{"compound": "rutile HfO₂", "space_group": "No. 136", "system": "temperature: 300", "method": "PET-OMAD", "κL along the highest-κL direction (BTE, MLIP, 300 K) [W/(m K)]": 25.76, "smallest eigenvalue of κ_lat (ML potential, phonon BTE, T = 300 K) [W/(m K)]": 17.11, "max/min LTC anisotropy at room temperature (MLIP-BTE)": 1.51, "Tr(κL)/3 of the isotope-pure crystal at room temperature from the phonon Boltzmann equation with an ML interatomic potential [W/(m K)]": 20.09, "MLIP-BTE average phonon linewidth normalized by frequency at room temperature [%]": 1.7, "phonon mean free path at which the normalized cumulative κL reaches 0.5 (BTE with an MLFF, T = 300 K) [nm]": 31.4}